DFT results

We ran r²SCAN on the (201) surface of Ti₂CaSrO₆ [#63] and found that its surface energy is 1.22 J/m². We ran Slack's formula on r2SCAN's elastic constants on Sr₆ScAlB₆O₁₈ [#148] and found that its Slack-model lattice thermal conductivity κL at 300 K is 4.1 W/(m·K). When AgCuCdSnSe4 [I-4] is calculated with r²SCAN, the ΔHf is -0.42 eV per atom. When spinel Fe₂ZnO₄ (temperature: 300) is calculated with Boltzmann equation in r2SCAN+U (remark: without scattering by spins), the average lattice thermal conductivity at 300 K (r2SCAN+U) is 19.84 W/(m·K), the r2SCAN+U BTE phonon thermal conductivity κph in the direction of poorest heat conduction at 300 K is 19.84 W/(m·K) and the κ_lat anisotropy ratio (max/min) at 300 K from BTE calculations using r2SCAN with a Hubbard U correction is 1.00. Experimentally, it has a thermal conductivity of 0.04 W/(cm K) (ceramic, 300 K, sintered at 1300 C, longitudinal heat flow). We ran r²SCAN on the (010) surface of AuCs₃Ge₄ [#59] and found that its IP is 1.07 eV. We ran r²SCAN on In₂Y₄O [#11] and found that its phonon mean free path at 50% cumulative lattice thermal conductivity at 300 K (BTE, r2SCAN) is 23.3 nm and its four-phonon scattering fraction for heat-carrying modes at 300 K from the Boltzmann transport equation with r2SCAN is 6.9 %. When PdPb2 [I4/mcm] is calculated with r2SCAN+rVV10, the bulk modulus K is 80 GPa. We ran r²SCAN on A15 Mo3Ge [Pm-3n] and found that its bulk modulus K is 253 GPa. When the (150) surface of GaCa [#63] is calculated with r2SCAN+rVV10, the workfunction is 2.93 eV. When BeHgSi2As4 [I-4] is calculated with Boltzmann equation in r2SCAN, the relative coherence contribution to the lattice thermal conductivity at 300 K (BTE, r2SCAN) is 0.70 %, the κL anisotropy (max/min) at 300 K from the r²SCAN phonon BTE is 1.28, the κ_lat along the lowest-conductivity axis (T = 300 K, BTE, r²SCAN) is 7.67 W/(m·K), the average phonon linewidth-to-frequency ratio at 300 K from the Boltzmann transport equation with r2SCAN is 0.77 % and the average lattice thermal conductivity at 300 K (r2SCAN) is 9.07 W/(m·K). When SrMg2O3 [Immm] is calculated with Boltzmann equation in the hybrid HSE06, the coherence fraction κC/κL at 300 K (HSE06, BTE) is 3.62 %, the κph anisotropy ratio (max/min, 300 K, HSE06-BTE) is 1.46, the smallest eigenvalue of κ_lat (HSE06, phonon BTE, T = 300 K) is 8.67 W/(m·K), the HSE06 mean relative line width of the phonon modes at 300 K from the Peierls-Boltzmann equation is 2.17 %, the average lattice thermal conductivity at 300 K from the Boltzmann transport equation (HSE06) is 10.29 W/(m·K) and the average lattice thermal conductivity at 300 K for a grain size of 20 nm (HSE06) is 5.4 W/(m·K). When Sn₂Hg₂Ba [#12] is calculated with r²SCAN, the net spin moment is 0.00 Bohr magnetons per atom.